Computed values

B3LYP-D4/C-PCM gives the aqueous cleavage of the Si-O bond of SiF-O at a corner of the prism Si6O9, on the edge between its two triangles, whose other corners bear H (a cluster model of SiO2) by water (helped by H3PO4) (3 additional explicit H₂O, etchant at 1 mol L⁻¹, associative reaction path) (remark: this method missed its lab check) a ΔG at 25 °C from the lower to the upper of the two points defining the ωB97M-V barrier of 52.6 kJ mol⁻¹. harmonic transition-state theory on r2SCAN+rVV10//rev-vdW-DF2 gives the reaction SiCl4* → SiCl3* + Cl* on Ni-terminated δ-Ni2Si(100) (axes b < a < c) precovered with 22.9 Ni per nm² (1.05 nm² cell) (remark: the same calculation in rev-vdW-DF2 missed its lab check on clean surfaces' barriers; may include the slab's own magnetism; the saddle is mainly another motion than the bond's breaking; may be too fast, as any rise to the separated fragments isn't counted; further bonds break past the saddle) a log10(k_f/s⁻¹) at 200 °C of 11.0, a log10(k_f/s⁻¹) at 300 °C of 11.2, a log10(k_f/s⁻¹) at 400 °C of 11.4 and a base-10 logarithm of the reactive sticking coefficient at 300 °C of 0.0. r2SCAN+rVV10 on rev-vdW-DF2 geometries gives an ordered monolayer of the phosphonic acid C7H9O3P (R-PO(OH)2 → RPO3H* + ½ H2, R = benzyl) on bare Ag(111) substrate (2-molecule cell, 4.63 molecules/nm²) (remark: this kind of calculation missed its lab check; such changes were mostly too negative) a WF shift vs. uncoated substrate of 0.01 eV. LAK on r2SCAN geometries predicts that an O atom (bonded to 1 In and 3 Zn; 3.41 Å from the defect) at interstitial H (charge -1; as H on metal; nearest metals Zn at 1.6 Å, Zn at 1.7 Å, In at 2.8 Å, Zn at 2.8 Å and Zn at 3.3 Å) in amorphous In-Zn oxide (In:Zn = 1:2) (remark: such values missed their lab check; a learned potential made the glass; usually not the lowest form at this charge) has a C_Q(¹⁷O) of 1.01 MHz. r2SCAN ΔSCF on r2SCAN+rVV10 geometries predicts that a surface N atom (bonded to 5 Ta, and to Si of the adsorbate; 0.5 Å below the adsorbate-free surface's top heavy atom) beside intact adsorbed trisilylamine on bare cubic TaN(100), distorted (coverage 0.65 per nm²) (remark: its lab check passed, but had no case like this; the thin slab distorts; the surface is metastable, as it has a lower form; the slab is probably too thin, so it may be 0.4 eV off; at best metastable, as a reacted form is lower; a bond of the surface opens) has a N 1s BE (vs. E_F, one-point calibration to experiment) of 397.98 eV, a N 1s core-level shift with respect to the substrate line of -0.44 eV, an initial-state component of the N 1s binding energy shift with respect to the substrate line of -0.69 eV and a relaxation contribution to the N 1s chemical shift with respect to the substrate peak of 0.25 eV. binary-encounter-Bethe (BEB) theory on G0W0 levels//ωB97X-D3(BJ) predicts that gaseous GaF2Cl (name: chlorodifluorogallium) (remark: not checked against measurements) has a total electron impact ionisation cross-section at 200 eV of 6.98 Å², a total electron impact ionisation cross-section at 500 eV of 4.62 Å² and a total electron impact ionisation cross-section at 1000 eV of 2.98 Å². rev-vdW-DF2 gives the band of the umbrella of CH3 bonded to N (one mode per cell) at the reacting site after the step SiMe3(NMe2) → SiMe3* + NMe2* on adsorbate-free Au(111) (1.2 nm² per periodic cell) (remark: not checked against measurements; the real surface's full reconstruction is left out; the product may have lower forms) an IR band intensity per simulation cell (electric field along the surface normal) of 0.0 km/mol. DD-PBE0 on HSE06 geometries gives the complex formed by a Si atom occupying a Zr lattice site and a Hf atom occupying a Zr lattice site in monoclinic ZrO2 (P21/c) (charge -1, spin 1/2, about C1 symmetry, nucleus: Zr with 7 O at 2.03 to 2.31 Å, 2.93 Å from the atom with the most spin) (remark: the isotropic part is numerically unsure by about 3 MHz; the isotropic part lacks core polarization) a ⁹¹Zr isotropic hyperfine coupling constant of -5.52 MHz. LAK with a full core hole on r2SCAN geometries gives an O atom (neighbours Ga at 1.85 Å (which has 4 O), In at 2.06 Å (5 O), In at 2.14 Å (5 O); 2.33 Å from the defect) at an O vacancy (charge +2; the missing O was bonded to 2 In and 1 Ga; nearest metals In at 2.5 Å, Ga at 2.6 Å, In at 2.6 Å, In at 3.2 Å and In at 3.5 Å) in non-crystalline In–Ga–Zn oxide with [In]:[Ga]:[Zn] = 4:1:1 (1 eV broadening, energies calibrated against the measured ZnO peak) (remark: not checked against measurements; a learned potential made the glass) a peak absorption cross section at the oxygen K edge (1st peak out of 3) of 1.27 Mb, a X-ray absorption cross-section σ at the 2nd of 3 O K-edge peaks of 0.64 Mb and an oxygen K-edge X-ray absorption cross section at peak 3 of 3 of 0.44 Mb. DFT-r2SCAN predicts that an O atom (bonded to 2 In and 2 Zn at 1.97 to 2.12 Å) in amorphous In-Ga-Zn oxide (In:Ga:Zn = 1:3:6) (defect-free, quenched sample 6) (remark: such values missed their lab check; a learned potential made the glass) has a C_Q(¹⁷O) of -2.77 MHz and an asymmetry η_Q of the quadrupole coupling tensor of 0.65. rev-vdW-DF2//r2SCAN+rVV10 gives the etch step (*Si)2(*SiH)SiF + HF(g) + H2O(g) → (*Si)2SiF2 + *SiH2 + H2O(g) (HF breaking the Si-Si dimer bond, with H2O as the proton's relay; doped with P; P in place of a subsurface Si, two bonds from the site) on Si(100)(2×1) with two H atoms per dimer (one on each Si) (A_cell = 1.18 nm²) (remark: r2SCAN+rVV10 missed its lab check on barriers; a higher saddle may lie on the way; a state is metallic, and so sensitive to the k-mesh; for very heavy doping, and the dopant's effect is uncertain by about 0.1 eV; the saddle covers only part of the step) an intrinsic activation barrier (referenced to the adsorbed reactants) of 1.16 eV. DFT-r2SCAN predicts that the C interstitial at the Al-terminated θ-CuAl2(001)–Ta-terminated WC-type TaN(0001) coincidence interphase boundary (1 solute per 1.08 nm², 3:15 surface unit cell match, twist angle 15°, TaN strain 0.1% and -3.7%) (remark: this method missed its lab check; an idealized interface, with no sites tried inside the TaN; the fracture surfaces are metastable; may depend strongly on the coverage; the host has moments that may be an artifact; the conductor would break within itself first) has a solute-induced change in the work of separation per solute atom in the Rice-Wang model, solute on the CuAl2 side after fracture (negative = embrittling) of -0.32 eV and a shift in the work of separation per unit interface area due to segregation, for cleavage leaving the solute on CuAl2 of -0.05 J m-2. DFT-PBEsol gives the band of the symmetric Ru-Mo stretch of Mo bonded to two Cl and four Ru (mixed with the symmetric Mo-Cl stretch of Cl bonded to Mo and Ru; one mode per cell) at the reacting site after the step MoCl3* → MoCl2* + Cl* (earlier: MoCl5 dissociates at its bond to Cl, then the fragment gives Cl to the face) on adsorbate-free Ru(0001) (1.0 nm² per periodic cell) (remark: not checked against measurements; other bonds also changed, which the equation doesn't show; the product may have lower forms) an IR band intensity per simulation cell (electric field along the surface normal) of 3.0 km/mol. r2SCAN+rVV10 predicts that pristine 4H-SiC(11-20) slab after HF adsorption at 14.9 per nm² (1.07 nm² slab cell) (remark: a rebuilt layer, which a real surface needn't reach; from a provisional projection) has a back-bond strength as mean ICOHP before modification, C–Si bonds that stay intact at surface C bonding to 1 added H of -7.71 eV and a mean ICOHP of the intact C–Si back bonds after modification, for surface C bonded to 1 added H of -7.41 eV. DFT-r2SCAN predicts that interstitial Li (Li_i) diffusion in orthorhombic MoN (Pnma) (a > c > b) (remark: not checked against measurements; the perfect host can distort, which makes this less sure) has a diffusion barrier along [010] of 2.69 eV, an upper bound on the 3D migration barrier of 3.66 eV and a highest saddle-point energy along the Li diffusion path relative to bulk Li of 5.12 eV. binary-encounter-Bethe (BEB) theory on Hartree-Fock orbitals with an ωB97M-V threshold predicts that gaseous Ti(NCO)(NMe2)3 (name: tris(dimethylamido)(isocyanato)titanium) (remark: not checked against measurements) has a total electron impact ionisation cross-section at 10 eV of 0.941 Å², a total electron impact ionisation cross-section at 12 eV of 2.06 Å², a total electron impact ionisation cross-section at 15 eV of 4.31 Å², a total electron impact ionisation cross-section at 20 eV of 10.2 Å², a total electron impact ionisation cross-section at 30 eV of 19.8 Å² and a total electron impact ionisation cross-section at 50 eV of 28.3 Å². PBEsol on HSE06 geometries predicts that the complex formed by a Ti atom occupying an Al lattice site and a Ge atom occupying an Al lattice site in wurtzite AlN (charge +1, spin 1/2, about Cs symmetry, nucleus: Al with 4 N at 1.85 to 1.94 Å, 3.19 Å from the atom with the most spin, mean of 2 alike) (remark: the isotropic part lacks core polarization) has an isotropic hyperfine parameter a for ²⁷Al of 7.03 MHz and an axial part b of the aluminum-27 hyperfine interaction (A∥ = A_iso + 2b) of 0.64 MHz. PBE0-D3(BJ)//ωB97X-D3(BJ) gives the gas-phase dissociation Si(OMe)3(dmae) → Si(OMe)2(dmae) + OCH3 (dmae: 2-dimethylaminoethoxo) (remark: not checked against measurements) a dissociation energy at 0 K of 4.82 eV. PBE0-D3(BJ)//ωB97X-D3(BJ) predicts that the gas-phase ion-pair formation e⁻ + TiCl3(dmp) → TiCl2(dmp)⁺ + Cl⁻ + e⁻ (dmp: 3-dimethylaminopropyl) (remark: not checked against measurements) has a thermochemical threshold at 0 K of 6.54 eV. DFT-HSE06 gives a Hg atom occupying a Ge lattice site in rutile GeO2 (P42/mnm) (charge +1, spin 1/2, about D2h symmetry, nucleus: Ge with 6 O at 1.84 to 1.92 Å, 2.96 Å from the atom with the most spin, mean of 2 alike) a C_Q(⁷³Ge) of -20.6 MHz, an asymmetry of the EFG tensor of 0.77, a net spin within the atom's Voronoi cell of 0.000 electrons, a N_s↑ − N_s↓ in the atom's PAW sphere of -0.001 electrons, a p contribution to the site's PAW-sphere spin magnetisation of -0.001 electrons and a d contribution to the site's PAW-sphere spin magnetisation of 0.001 electrons. optB86b-vdW on r2SCAN geometries gives Ta diffusing by the vacancy mechanism in cubic AlRh (Pm-3m) (on the Al sublattice, in a pair with one Al vacancy) (remark: not checked against measurements; may not be converged with the cell's size) a solute–vacancy binding enthalpy at 0 K (positive when the pair is bound) of 0.19 eV. a mean-field microkinetic model on rev-vdW-DF2 (worse than guessing on published processes) predicts that the Ti5Si3 film grown by thermal ALD from sequential TiI4 and Si3H8 exposures, in that order, on Si/Ti-terminated Ti5Si3(0001) (doses: 10 Pa for 2 s then 100 Pa for 10 s, with 5 s purges) (remark: this model missed its lab check; some by-products' volatility is assumed; by-products leave only because the model's crowding weakens their binding; self-limited growth, off the film's composition) has a net Si deposition per ALD cycle at 300 °C of 0.49 atoms/nm², a net Ti deposition per ALD cycle at 300 °C of 0.24 atoms/nm², a net Si deposition per ALD cycle at 400 °C of 5.6 atoms/nm² and a net Ti deposition per ALD cycle at 400 °C of 2.8 atoms/nm². RPBE//r2SCAN+rVV10 predicts that the reaction Hf(acac)2* + 2 F* → Hf vacancy + HfF2(acac)2(g) at a top Hf atom (originally bonded to 6 F; already out on the surface, 6.3 Å from its lattice site) on fluorinated monoclinic HfO2(-111), with 18.3 F per nm² (in a rebuilt form of the surface, 1.31 nm² cell) (remark: not checked against measurements; the surface has many rebuilt forms, and lower ones may exist; the surface is metastable, as it has a lower form) has an E_des of the etch product of 0.36 eV. PBE0-D3(BJ)//ωB97X-D3(BJ) predicts that the homogeneous gas-phase protolytic reaction between NbH2F3 and H2 producing NbH3F2 and HF (remark: the same calculation in ωB97M-V missed its lab check on activation energies) has an activation enthalpy ΔH‡ at 298 K for the singlet pathway from isolated reactants of 109.3 kJ mol⁻¹. ωB97M-V/SMD//B3LYP-D4 with 12 explicit outer waters predicts that the reaction [WO2(C2H4NO2)(OH)2]⁻ + C2H5NO2 ⇌ [WO3(C2H4NO2)(C2H5NO2)]⁻ + H2O in aqueous solution (ligand, in any protonation state: glycinate) (remark: not checked against measurements, and ωB97M-V/SMD's mean absolute error on binding constants is 2.5 log units) has a base-10 logarithm of the equilibrium constant at 25 °C of -0.1 and a standard reaction free energy ΔG° at 25 °C of 0.6 kJ mol⁻¹. DFT-r2SCAN gives a Ga atom (neighbours O at 1.85, 1.86 and 1.95 Å; H at 1.61 Å; nearest metal Ga at 3.11 Å; 1.61 Å from the defect) at an O vacancy holding two H (charge +2; as one H on metal and a hydroxyl; the missing O was bonded to 2 Ga and 1 Zn; nearest metals Ga at 1.8 Å, Ga at 1.9 Å, Zn at 2.6 Å, Ga at 2.9 Å and Ga at 3.7 Å) in amorphous In-Ga-Zn oxide (In:Ga:Zn = 1:4:1) (remark: not checked against measurements; a learned potential made the glass; without the cell's charged background, about 0.2 eV higher per unit of positive charge; with the core hole its sign may differ) a Ga 1s binding energy shift without final-state effects, relative to the Ga average in the defect-free film of 0.32 eV and a change in the atom's initial-state Ga 1s binding energy on introducing the defect of 0.30 eV. r2SCAN-D4//ωB97X-D3(BJ) gives the ligand redistribution RuH2Cl2(g) + SiH4(g) → RuH3Cl(g) + SiH3Cl(g) (remark: not checked against measurements; DFT didn't confirm the whole path) a singlet TS enthalpy at 298 K with respect to the isolated reactants (step 2 of 2) of 14.0 kJ mol⁻¹. r2SCAN molecular dynamics gives the recoil ejection of SiCl from the surface of Si0.5Ge0.5(100)-(2×1), with one Cl on each dimer atom (kick 25° from the outward normal at a random open azimuth to the group SiCl as a whole, which has 3 Si-Ge bonds to the surface and whose Si lies 2.03 Å below the highest atom, 1.22 nm² cell at 0 K, one trajectory after a recoil of 7.851 eV) a net potential-energy increase ΔE_p after 12.3 fs of 1.12 eV, a net potential-energy increase ΔE_p after 26.2 fs of 3.19 eV, a net potential-energy increase ΔE_p after 43.06 fs of 4.69 eV, a net potential-energy increase ΔE_p after 63.68 fs of 4.88 eV, a net potential-energy increase ΔE_p after 86.32 fs of 5.32 eV and a net potential-energy increase ΔE_p after 109.57 fs of 5.42 eV. r2SCAN on HSE06 geometries gives a Fe atom occupying a B lattice site in cubic BN (F-43m) (charge 0, spin 5/2, about Td symmetry, nucleus: B with 4 N at 1.54 to 1.57 Å, 5.13 Å from the atom with the most spin, mean of 12 alike) a boron-11 quadrupole coupling constant (QCC) of 0.12 MHz and a net spin within the atom's Voronoi cell of 0.002 electrons. rev-vdW-DF2 gives atomic F adsorbed on Al/Cu-terminated θ-CuAl2(101) a minimum adsorbate–surface F–Al distance of 1.70 Å. DFT-r2SCAN gives an O atom (bonded to 4 Zn; 2.87 Å from the defect) at an O vacancy holding two H (charge +2; as one H on metal and a hydroxyl; the missing O was bonded to 1 Ga and 3 Zn; nearest metals Zn at 1.9 Å, Zn at 2.0 Å, Zn at 2.3 Å, Ga at 3.1 Å and Zn at 3.4 Å) in non-crystalline In–Ga–Zn oxide with [In]:[Ga]:[Zn] = 2:1:3 (remark: not checked against measurements; a learned potential made the glass; without the cell's charged background, about 0.2 eV higher per unit of positive charge; with the core hole its sign may differ) an O 1s binding energy shift without final-state effects, relative to the O average in the defect-free film of 0.22 eV and a change in the atom's initial-state O 1s binding energy on introducing the defect of 0.12 eV. DD-PBE0 on HSE06 geometries gives an In-on-P antisite defect in zinc-blende InP (charge -1, spin 1/2, about Cs symmetry, nucleus: In with 4 P at 2.55 to 2.56 Å, 6.51 Å from the atom with the most spin, mean of 2 alike) a net spin within the atom's Voronoi cell of 0.014 electrons.